Computed values

crystal  symmetry  case  functional  remark  substitution energy [eV]
PtCu3  Pm-3m  Pb substituting for Cu, 1 in 24  r2SCAN+SOC  doubtful: it includes the strain energy of another functional's geometry  0.75
HfZrB$_4$  P6/mmm  Ti substitutional on Zr (Ti$_{\mathrm{Zr}}$), 1 out of 4  PET-MAD-S 1.6 (machine-learned potential)  -  0.19
Ca3MgN  Pm-3m  Pb substituting for Mg, 1 in 8  PBEsol  -  -1.83
Y$_5$Ir$_3$  P6$_3$/mcm  Ca substitutional on Y (Ca$_{\mathrm{Y}}$) (14-fold site), 1 out of 20  HSE06  -  0.75
In$_{10}$Sn$_4$Bi  I4/m  Ag substitutional on In (Ag$_{\mathrm{In}}$) (8-fold site), 1 out of 20  LDA  doubtful: it includes the strain energy of another functional's geometry  0.31
Ag$_2$HgSiS$_4$  Pmn2$_1$  Au substitutional on Hg (Au$_{\mathrm{Hg}}$), 1 out of 4  HSE06  -  1.68
Na2PdH4  I4/mmm  Fe substituting for Pd, 1 in 4  r2SCAN+rVV10  -  2.00
Fe3Co5  P4mm  Mn substituting for Fe (site 1 of 3), 1 in 12  r2SCAN+rVV10  doubtful: it includes the strain energy of another functional's geometry  -0.14
HfPd$_5$Al  P4/mmm  Cd substitutional on Pd (Cd$_{\mathrm{Pd}}$) (12-fold site), 1 out of 20  r2SCAN  -  1.00
TiZnIn2  P4/mmm  Au substituting for Zn, 1 in 8  r2SCAN+SOC  doubtful: it includes the strain energy of another functional's geometry  -0.61
MgLaRhGe2  I-4m2  Ba substituting for La, 1 in 5  r2SCAN  -  1.60
Cd4ZnS5  I-4  Br substituting for S (next to 4 Cd), 1 in 15  HSE06  doubtful: it includes the strain energy of another functional's geometry  1.21
ScIn7N8  C2/m  O substituting for N (site 1 of 4), 1 in 16  vdW-DF-cx  doubtful: it includes the strain energy of another functional's geometry  -2.48
Sr$_3$Cu$_2$O$_5$  Immm  N substitutional on O (N$_{\mathrm{O}}$) (site 2 of 3), 1 out of 25  SevenNet-0 (machine-learned potential)  -  4.53
Co$_3$CuAl$_4$  P2/m  Pt substitutional on Cu (Pt$_{\mathrm{Cu}}$), 1 out of 4  SevenNet-l3i5 (machine-learned potential)  -  -1.28
In2CuMnS4  I-42m  Tl substituting for In, 1 in 8  vdW-DF2  doubtful: it includes the strain energy of another functional's geometry  -0.13
copper antimony disulphide (CuSbS$_2$)  P-1  Ni substitutional on Cu (Ni$_{\mathrm{Cu}}$) (2-fold site), 1 out of 8  LDA  doubtful: it includes the strain energy of another functional's geometry  0.05
W$_2$Mo$_4$C$_5$Si  P3m1  Ga substitutional on Si (Ga$_{\mathrm{Si}}$), 1 out of 4  r2SCAN+SOC  doubtful: it includes the strain energy of another functional's geometry  0.10
KZnAs  P-6m2  P substitutional on As (P$_{\mathrm{As}}$), 1 out of 12  LDA  doubtful: it includes the strain energy of another functional's geometry  -0.03
Hf$_3$NbAl$_8$  Cm  Ga substitutional on Al (Ga$_{\mathrm{Al}}$) (site 2 of 4), 1 out of 24  r2SCAN  -  0.05
Li$_2$MnBr$_4$  Cmmm  Cd substitutional on Li (Cd$_{\mathrm{Li}}$), 1 out of 8  r2SCAN  doubtful  3.32
BaHgSnS$_4$  Ama2  K substitutional on Ba (K$_{\mathrm{Ba}}$), 1 out of 4  HSE06  doubtful: a missing or small moment may come from starting with too little spin, or none  4.28
Ca$_5$Zn$_3$  Fmmm  Ga substitutional on Zn (Ga$_{\mathrm{Zn}}$) (site 2 of 3), 1 out of 12  r2SCAN  -  -0.52
Cd$_5$HgTe$_6$  P1  Bi substitutional on Cd (Bi$_{\mathrm{Cd}}$) (site 4 of 5), 1 out of 10  MACE-MPA-0 (machine-learned potential)  -  1.55
chalcopyrite CuInS2  I-42d  Be substituting for Cu, 1 in 8  HSE06  -  0.46
Co$_2$GeSi  R3  Sb substitutional on Ge (Sb$_{\mathrm{Ge}}$) (site 2 of 2), 1 out of 8  r2SCAN  -  1.53
C15 NbCo$_2$  Fd-3m  Bi substitutional on Co (Bi$_{\mathrm{Co}}$), 1 out of 16  PBEsol  -  2.03
BiSbAs$_2$  Pm  Sn substitutional on As (Sn$_{\mathrm{As}}$) (next to 2 Bi and 4 Sb), 1 out of 16  PBEsol  -  0.24
Ba5Ta4O15  P-3m1  Hf substituting for Ba (site 1 of 3), 1 in 5  r2SCAN-L  doubtful: it includes the strain energy of another functional's geometry  4.19
CuAl2-type Ta$_2$Ni  -  Mg substitutional on Ta (Mg$_{\mathrm{Ta}}$), 1 out of 16  PET-MAD-S 1.6 (machine-learned potential)  -  1.12
AgCuNiSn  Ama2  Au substitutional on Cu (Au$_{\mathrm{Cu}}$), 1 out of 8  vdW-DF-cx  doubtful: it includes the strain energy of another functional's geometry  0.10
Cu$_2$MnSiSe$_4$  Pmn2$_1$  Ga substitutional on Si (Ga$_{\mathrm{Si}}$), 1 out of 4  HSE06  doubtful: it includes the strain energy of another functional's geometry  0.21